Computed values

Crystal & System & Method & Remark & Result \\
\hline
the reaction CoH(PF3)4* → Co(PF3)4* + H* on Si-terminated CoSi2(111) precovered with 2.7 N(CH3)2 per nm² & 1.49 nm² cell & optB88-vdW//rev-vdW-DF2 & the same calculation in rev-vdW-DF2 missed its lab check on clean surfaces' barriers & activation barrier from the adsorbed reactant 0.10 eV; energy of the transition state relative to the gas-phase reactant -1.06 eV; energy of the transition state less that on the clean surface, both relative to the gas -1.19 eV \\
CH$_3$OH* dissociation to CH$_2$OH* + H* over Si-terminated HfSi(210) (lattice constants b < c < a) & - & rev-vdW-DF2 & this method missed its lab check & activation barrier from the adsorbed reactant 1.37 eV; energy of the transition state relative to the gas-phase reactant 0.22 eV \\
CNH$_2$(ads) → CNH(ads) + H(ads) on Al-terminated NiAl(100) & - & RPBE//rev-vdW-DF2 & - & activation barrier from the adsorbed reactant 1.01 eV \\
the reaction Ir(CH2CHCHCH2)(Cp)* → Ir(Cp)* + CH2CHCHCH2* on Ir(211) precovered with 1.6 (Cp) per nm² & 1.82 nm² cell & optB88-vdW//rev-vdW-DF2 & the same calculation in rev-vdW-DF2 missed its lab check on clean surfaces' barriers; the barrier may be too high, as the path starts above the reactants' lowest state & activation barrier from the adsorbed reactant 0.76 eV; energy of the transition state relative to the gas-phase reactant -3.10 eV; energy of the transition state less that on the clean surface, both relative to the gas 1.03 eV \\
the reaction SiHC(CH3)(NCH3)2* → SiC(CH3)(NCH3)2* + H* on Ni/Si-terminated NiSi(010) (axes b < a < c) & - & r2SCAN+rVV10//rev-vdW-DF2 & the same calculation in rev-vdW-DF2 missed its lab check; the surface itself rearranges & activation barrier from the adsorbed reactant 0.44 eV \\
HCOOH(ads) → HCOO(ads) + H(ads) on Ru(0001) at a CH$_2$CHCH$_2$ precoverage of 2.9 nm⁻² & cell cross-section 1.02 nm^2 & r2SCAN+rVV10//rev-vdW-DF2 & the same calculation in rev-vdW-DF2 missed its lab check on clean surfaces' barriers & activation barrier from the adsorbed reactant 0.11 eV; reverse activation barrier from the separately adsorbed products 1.57 eV; energy of the transition state less that on the clean surface, both relative to the gas -0.16 eV \\
the reaction RuCl2(CO)3* → RuCl2(CO)2* + CO* on Al-terminated RuAl(100) precovered with 3.7 C2H5 per nm² & 1.07 nm² cell & optB88-vdW//rev-vdW-DF2 & the same calculation in rev-vdW-DF2 missed its lab check on clean surfaces' barriers; the layer rearranges into a higher form than its reference, and a lower one may exist & activation barrier from the adsorbed reactant 1.03 eV \\
reaction Al(iPr-amd)* → Al* + iPr-amd* on Al/Cu-terminated η2-CuAl(001) (axes b < c < a) & iPr-amd: N,N'-diisopropylacetamidinate & RPBE//rev-vdW-DF2 & - & activation barrier from the adsorbed reactant 0.86 eV \\
CH$_2$CHCHC(ads) → CHCHCHC(ads) + H(ads) on the Pt(111) surface & - & rev-vdW-DF2 & this method missed its lab check & activation barrier from the adsorbed reactant 0.90 eV \\
dissociation of adsorbed Ti(CH$_3$) into adsorbed Ti(CH$_2$) and H on the Si/Ti-terminated Ti$_5$Si$_3$(0001) surface & - & optB88-vdW//rev-vdW-DF2 & the same calculation in rev-vdW-DF2 missed its lab check; the program warned about an electronic state & activation barrier from the adsorbed reactant 0.83 eV \\
the reaction SiH3CH3* → SiH2CH3* + H* on Si-terminated MnP-type RhSi(011) (axes b < a < c) precovered with 20.2 Rh per nm² & 1.58 nm² cell & optB88-vdW//rev-vdW-DF2 & the same calculation in rev-vdW-DF2 missed its lab check on clean surfaces' barriers; it may split as it lands; the saddle has no imaginary mode on a rigid slab; the saddle is mainly another motion than the bond's breaking; further bonds break past the saddle & activation barrier from the adsorbed reactant 0.02 eV \\
the reaction CH3CH(CH3)OH* → CH3CH(CH3)O* + H* on Mo(110) precovered with 2.9 (CH3)3CN per nm² & 1.75 nm² cell & optB88-vdW//rev-vdW-DF2 & the same calculation in rev-vdW-DF2 missed its lab check on clean surfaces' barriers & activation barrier from the adsorbed reactant 0.25 eV \\